Task: estimate the GGA-PBE result for the (001) surface of WTiO4 (P21/c) (9.8 Å film).
Answer: valence band maximum below the vacuum level 4.76 eV

Q: What does r²SCAN give for a (001)-oriented surface of YTaO$_{4}$ (yttrium tantalate) (P2$_{1}$) (5.4 Å thick film)?
A: The valence band maximum below the vacuum level is 3.69 eV.

Task: estimate the DFT-LDA result for a (100)-oriented surface of CdMgO$_{3}$Zn (Imm2) (8.3 Å thick film).
Answer: valence band maximum below the vacuum level 5.89 eV

Task: estimate the r²SCAN result for a (010)-oriented surface of ordered In$_{0.4}$Ga$_{0.6}$P (Cm) (6.0 Å thick film).
Answer: valence band maximum below the vacuum level 5.54 eV

Q: What does r²SCAN+rVV10 give for an isolated sheet of O$_{2}$PbSn (P2$_{1}$/m) (2 layers thick)?
A: The valence band maximum below the vacuum level is 4.39 eV.

Task: estimate the DFT-LDA result for an isolated sheet of BiSb$_{3}$Se$_{3}$Te$_{3}$ (Cm) (layer count 1) (remark: doubtful).
Answer: valence band maximum below the vacuum level 5.04 eV

Task: estimate the r²SCAN result for a (11$\bar{2}$0)-oriented surface of AuS$_{2}$Y (P3m1) (4.4 Å thick film) (remark: doubtful).
Answer: valence band maximum below the vacuum level 5.01 eV

Task: estimate the DFT-LDA result for an isolated sheet of MoS$_{5}$SeW$_{2}$ (Cm) (layer count 1) (remark: doubtful).
Answer: valence band maximum below the vacuum level 6.05 eV

Q: What does GGA-PBEsol give for a (11$\bar{2}$0)-oriented surface of ordered Sn$_{0.5}$Ge$_{0.25}$Si$_{0.25}$ (R3m) (6.4 Å slab, dangling bonds saturated with H)?
A: The valence band maximum below the vacuum level is 4.73 eV.

Q: What does HSE06@PBE give for a (110)-oriented surface of zinc-blende aluminum phosphide (9.7 Å thick film)?
A: The valence band maximum below the vacuum level is 6.20 eV.

Task: estimate the HSE result for a neutral S vacancy in a sheet of TiS2 (48-atom cell) (remark: doubtful).
Answer: valence band maximum below the vacuum level 5.54 eV

Q: What does HSE03 give for a (110)-oriented surface of N$_{2}$ScY (P4/mmm) (4.7 Å thick film)?
A: The valence band maximum below the vacuum level is 3.30 eV.

Q: What does GGA-PBE give for the (100) surface of Ga3NAs2 (I-4m2) (3.8 Å film)?
A: The valence band maximum below the vacuum level is 4.68 eV.

Task: estimate the PBE+D3 result for the (11-20) surface of Li3Sb (P63/mmc) (11.4 Å film).
Answer: valence band maximum below the vacuum level 4.20 eV
In experiments on Li3Sb (α, Na3As type, P63/mmc), the ionisation energy is 3.9 eV (photoemissive threshold).

Q: What does GGA-PBE give for a (010)-oriented surface of Sr$_{2}$Si (distrontium silicide) (Pnma) (10.2 Å thick film)?
A: The valence band maximum below the vacuum level is 2.62 eV.

Q: What does GGA-PBEsol give for a (010)-oriented surface of Br$_{4}$TlY (Cmmm) (5.2 Å thick film)?
A: The valence band maximum below the vacuum level is 6.46 eV.

Q: What does PBE+D3(BJ) give for an isolated sheet of SSeW (R3m) (3 layers thick) (remark: doubtful)?
A: The valence band maximum below the vacuum level is 3.80 eV.

Task: estimate the SCAN result for the (100) surface of GeSi5 (Imm2) (7.8 Å film, hydrogen-capped).
Answer: valence band maximum below the vacuum level 4.92 eV

Q: What does GGA-PBE give for the Se$_\text{Cl}$ defect (next to 1 Mg and 2 Zn) in a sheet of Cl$_{6}$Mg$_{2}$Zn (sublattice concentration 1/18) (remark: doubtful)?
A: The valence band maximum below the vacuum level is 7.18 eV.

Task: estimate the GGA-PBEsol result for the Bi$_\text{Sb}^{0}$ defect in a sheet of BiSbSnTe$_{4}$ (28-atom host supercell).
Answer: valence band maximum below the vacuum level 5.10 eV

Task: estimate the DFT-LDA result for a sheet of Si2CO2 (I-4m2) (1 layer).
Answer: valence band maximum below the vacuum level 7.62 eV

Task: estimate the GGA-PBEsol result for a sheet of As3SbSe3Te3 (remark: doubtful).
Answer: valence band maximum below the vacuum level 5.38 eV

Task: estimate the rSCAN result for a (110)-oriented surface of cubic diamond (carbon) (8.8 Å slab, dangling bonds saturated with H).
Answer: valence band maximum below the vacuum level 3.23 eV

Q: What does GGA-PBE give for a (111)-oriented surface of fluorite-type barium fluoride (18.0 Å thick film)?
A: The valence band maximum below the vacuum level is 7.25 eV.

Q: What does GGA-PBEsol give for the (010) surface of Al3InP2Sb2 (Cm) (8.4 Å film)?
A: The valence band maximum below the vacuum level is 5.07 eV.

Q: What does HSE give for a (100)-oriented surface of Ga$_{2}$InPSb$_{2}$ (I$\bar{4}$m2) (4.3 Å thick film)?
A: The valence band maximum below the vacuum level is 4.91 eV.

Q: What does DFT-LDA give for the (10-10) surface of Sc2InAl3N6 (P31m) (9.8 Å film)?
A: The valence band maximum below the vacuum level is 4.59 eV.

Q: What does RPBE give for a (100)-oriented surface of Si$_{2}$Sn (I4$_{1}$/amd) (4.1 Å slab, dangling bonds saturated with H)?
A: The valence band maximum below the vacuum level is 4.59 eV.

Task: estimate the HSE06@PBE result for a (11$\bar{2}$0)-oriented surface of wurtzite zinc telluride (P6$_{3}$mc) (12.8 Å thick film).
Answer: valence band maximum below the vacuum level 5.68 eV
When ZnTe (phase not stated) is measured, the ionisation energy is 5.76 eV (photothreshold).

Task: estimate the r²SCAN result for the (110) surface of NaAgO (F-43m) (6.0 Å film).
Answer: valence band maximum below the vacuum level 3.93 eV

Task: estimate the GGA-PBE result for a (10$\bar{1}$0)-oriented surface of wurtzite lithium chloride (10.2 Å thick film).
Answer: valence band maximum below the vacuum level 7.49 eV

Q: What does rSCAN give for a (11$\bar{2}$0)-oriented surface of ordered AlP$_{0.4}$As$_{0.6}$ (R3m) (8.0 Å thick film)?
A: The valence band maximum below the vacuum level is 5.84 eV.